Simulation summary

## SiO2(101) in the α-cristobalite phase functionalized with Si-H groups at 4.9 nm⁻², methoxo(methyl)bis(methylcyclopentadienyl)hafnium adsorbed, supercell area of 1.63 nm²
transition-state theory on ωB97M-V//r2SCAN+rVV10 results
remark: not checked against measurements
log10 of the rate constant for non-dissociative desorption in s⁻¹ at 150 °C: 10.9
log10 of the rate constant for non-dissociative desorption in s⁻¹ at 250 °C: 12.3

## amorphous HfO2 with 6.7 OH per nm², reaction O-H* + Hf(NMe2)4 → O-Hf(NMe2)3* + HNMe2 (Hf(NMe2)4 = tetrakis(dimethylamido)hafnium) at a full inhibitor layer of 1-octanethiol (bound by OctSH + OH* → C8H17S* + H2O; 4.2 per nm²), less one molecule per cell,, 1.19 nm² cell, gas at 10 Pa
transition-state theory on rev-vdW-DF2//r2SCAN+rVV10 results
remark: not checked against measurements; an unconfirmed saddle; one patch of a glass that a learned potential made; with estimated vibrations
log10 of the surface reaction rate constant relative to the adsorbed state, k in s⁻¹, T = 250 °C: -7.0

## NH-functionalized TiN(111) with all sites of the next N plane taken by NH, tetrakis(ethylmethylamido)hafnium adsorbed, supercell area of 1.47 nm²
transition-state theory on rev-vdW-DF2//r2SCAN+rVV10 results
remark: not checked against measurements
Arrhenius activation energy E_a,des for desorption of the intact molecule, T = 250 °C: 0.73 eV
log10 of the rate constant for non-dissociative desorption in s⁻¹ at 150 °C: 11.1
log10 of the rate constant for non-dissociative desorption in s⁻¹ at 250 °C: 12.8

## bare (110) face of tungsten, reaction AlCl3 → AlCl2* + Cl* at a full inhibitor layer of aniline (bound by aniline → C6H6N* + ½ H2; 2.7 per nm²), supercell area of 1.48 nm²
r2SCAN+rVV10 results
remark: not checked against measurements; the inhibitors move aside, over an unknown barrier
apparent activation energy relative to the separated reactants: -0.95 eV
transition-state energy relative to the adsorbed state: 0.92 eV
reaction energy with the products still adsorbed, referenced to the separated reactants: -1.29 eV